First-principles data

r2SCAN gives LaPt4Zn [No. 65] a volume per atom of 18.3 Å3/atom.
r2SCAN gives Ca3Rh2Ga4 [C2/m] a C_abs/V of a small sphere in water (400–700 nm) of 23 μm²/μm³ and a C_abs/V of a small sphere in water (700–1350 nm) of 6.8 μm²/μm³.
r²SCAN+U predicts that Tutton's salt Cs2Ni(SO4)2·6H2O has a hole effective density of states (Nv) at 300 K of 4.1e+20 cm^-3, an energy separation to the next valence band of the same spin of 0.00 eV and an energy distance to the opposite-spin VBM of 0.10 eV.
r²SCAN+rVV10 gives AsLa3Sb2 [No. 71] an intraband plasma frequency of 0.88 eV, a √⟨v_F²⟩ of 3.80 ×10⁵ m/s, a ρ·λ of 255 ×10⁻¹⁶ Ω m², a minimum unscreened plasma frequency of 0.84 eV, a largest principal plasma frequency of 0.90 eV and an electrical resistivity times electron mean free path (ρ·λ) for transport along the best axis of 246 ×10⁻¹⁶ Ω m².
r²SCAN+U shifted to the HSE06 gap gives MnAl2TeO8 [Cmmm] a refractive index n along [100] at λ = 589 nm of 2.24, a refractive index at 589 nm for light polarized along b of 2.03 and a refractive index at 589 nm for light polarized along c of 2.21.
r2SCAN predicts that Ba4BiScTi4O15 [Cmmm] has an effective mass of electrons along the crystallographic c axis of 0.63 m_e, an a-axis electron effective mass of 2.8 m_e and an electron m* (∥ b) of 6.9 m_e.
r²SCAN+rVV10 predicts that DyEr3Na4Se8 [No. 166] has an effective mass of conduction electrons within the a–b plane of 0.45 m_e and an effective mass of electrons along the crystallographic c axis of 0.69 m_e.
r2SCAN gives AlFeMnPt [No. 216] a heat of formation of -0.51 eV per atom.
r²SCAN+U shifted to the HSE06 gap predicts that HfMoO6Pa [No. 163] has a direct absorption onset at α = 1 μm⁻¹ of 3.30 eV, a theoretical optical absorption onset relative to Eg of 0.23 eV, a direct absorption onset at α = 10 μm⁻¹ of 3.83 eV, a direct absorption coefficient at 589 nm of 0.00 per μm and an ideal solar cell efficiency for a 0.5 μm thick absorber with direct absorption only of 2.5 %.
r²SCAN+U+rVV10 gives KNiCoCl6 [P312] a ⟨V_Bader⟩(K) of 21.7 Å3, a ⟨V_Bader⟩(Ni) of 10.0 Å3, a ⟨V_Bader⟩(Co) of 8.7 Å3 and a ⟨V_Bader⟩(Cl) of 28.2 Å3.
r2SCAN predicts that Hf5Ru6Sn [Immm] has a volume per atom of 16.8 Å3/atom.
r²SCAN+U predicts that F6HgNiRb2 [No. 225] has an occupation n_4p per Rb atom of 6.0, an occupied Rb 4p band center relative to the valence band maximum of -8.69 eV, an occupation n_5d per Hg atom of 9.9, an occupied Hg 5d band center relative to the valence band maximum of -4.69 eV, an occupation n_3d per Ni atom of 8.1 and an occupied Ni 3d band center relative to the valence band maximum of -2.07 eV.
r²SCAN shifted to the HSE06 gap gives InNi2SbZr2 [No. 122] a long-wavelength refractive index of 4.65, a high-frequency dielectric constant of 21.6, an optical constant n at 589 nm of 4.46, a static electronic birefringence of 0.021, a Δn at 589 nm of 0.103 and a direct absorption onset at α = 1 μm⁻¹ of 0.65 eV.
r2SCAN predicts that Al4Au3MgSr2 [No. 115] (remark: metallic, and in good metals electrons carry most of the heat) has a bulk modulus divided by modulus of rigidity of 2.32, a longitudinal wave speed cL of 4.07 km s⁻¹, a shear sound velocity of 2.13 km s⁻¹, a vm of 2.38 km s⁻¹, a Debye characteristic temperature of 254 K and a lower limit of lattice thermal conductivity of 0.59 W m⁻¹ K⁻¹.
r²SCAN+U gives Pb2NiTeO6 [Fm-3m] an occupation n_6s per Pb atom of 1.9, an occupied Pb 6s band center relative to the valence band maximum of -5.36 eV, an occupation n_6p per Pb atom of 0.9, an occupied Pb 6p band center relative to the valence band maximum of -2.94 eV, an occupation n_3d per Ni atom of 8.2 and an occupied Ni 3d band center relative to the valence band maximum of -2.65 eV.
r2SCAN gives Sr2Ga5Al3 [Ibam] a Sr 4d partial density of states at the Fermi level per eV per Sr atom of 0.15, a Ga 4s partial density of states at the Fermi level per eV per Ga atom of 0.052, a Ga 4p partial density of states at the Fermi level per eV per Ga atom of 0.17 and an Al 3p partial density of states at the Fermi level per eV per Al atom of 0.17.
r2SCAN predicts that WCrPt6 [P4/mmm] (remark: metallic, and in good metals electrons carry most of the heat) has a bulk modulus divided by modulus of rigidity of 2.49, a longitudinal wave speed cL of 4.52 km s⁻¹, a shear sound velocity of 2.31 km s⁻¹, a vm of 2.59 km s⁻¹, a Debye characteristic temperature of 312 K and a lower limit of lattice thermal conductivity of 0.83 W m⁻¹ K⁻¹.
r2SCAN predicts that BiIn2Ni8 [No. 123] has a D(EF) of 0.63 per eV per atom.
r2SCAN predicts that Al4Ge2IrY2 [No. 139] has a real part of the dielectric function at 633 nm of 5.8 and an ε2 at 633 nm of 14.
r2SCAN gives B2O6PtYb2 [No. 2] an Yb magnetic moment of 0.77 μ_B and a Pt magnetic moment of 0.21 μ_B.
r2SCAN predicts that GaNb2Rh2Sb [No. 122] has an effective mass of conduction electrons within the a–b plane of 0.24 m_e and an effective mass of electrons along the crystallographic c axis of 0.59 m_e.
r2SCAN predicts that Al2Cu3Mg2 [No. 166] has a shortest Cu–Al bond length of 2.50 Å and a shortest Mg–Cu bond length of 2.67 Å.
r²SCAN+rVV10 gives Br3ClI4Rb8 [No. 166] an occupation n_4p per Rb atom of 6.0, an occupied Rb 4p band center relative to the valence band maximum of -9.38 eV, an occupation n_5p per I atom of 5.7, an occupied I 5p band center relative to the valence band maximum of -0.43 eV, an occupation n_4p per Br atom of 5.8 and an occupied Br 4p band center relative to the valence band maximum of -1.09 eV.
r2SCAN predicts that NiTe2Zr6 [No. 189] has a reflectance (λ = 450 nm) of 47 %, a reflectance (λ = 550 nm) of 54 %, a reflectance (λ = 633 nm) of 53 % and a reflectance (λ = 650 nm) of 53 %.
r2SCAN gives Al5Pd6Zr [No. 65] a Zr 4d partial density of states at the Fermi level per eV per Zr atom of 0.88, a Pd 4d partial density of states at the Fermi level per eV per Pd atom of 0.19 and an Al 3p partial density of states at the Fermi level per eV per Al atom of 0.28.
r2SCAN predicts that Ni3Sn-type Ni3Zr has an elastic constant C11 of 297 GPa, an elastic constant C12 of 128 GPa, an elastic constant C13 of 127 GPa, an elastic constant C33 of 338 GPa and an elastic constant C44 of 63.4 GPa.
HSE06 gives Cl10CoLa6 [No. 2] a theoretical energy band gap of 0.90 eV.
r2SCAN predicts that Au12Cu2Zn5 [No. 12] has a theoretical energy band gap of 0.00 eV.
r2SCAN predicts that Ca5MgZn2 [I4/mcm] has a magnitude of CQ(Zn) of 8.24 MHz and a frequency of the uppermost Zn NQR line of 2.46 MHz.
r2SCAN predicts that Al2Ba3HfO8 [No. 164] has an occupation n_2p per O atom of 5.2 and an occupied O 2p band center relative to the valence band maximum of -2.25 eV.
r²SCAN+rVV10 predicts that C18H11O7PRe2 [No. 2] has a theoretical energy band gap of 2.71 eV.
r²SCAN+rVV10 predicts that Ag2MgGaTe4 [I-4] (remark: metallic, and in good metals electrons carry most of the heat) has a bulk modulus divided by modulus of rigidity of 5.69, a longitudinal wave speed cL of 3.20 km s⁻¹, a shear sound velocity of 1.21 km s⁻¹, a vm of 1.37 km s⁻¹, a Debye characteristic temperature of 130 K and a lower limit of lattice thermal conductivity of 0.32 W m⁻¹ K⁻¹.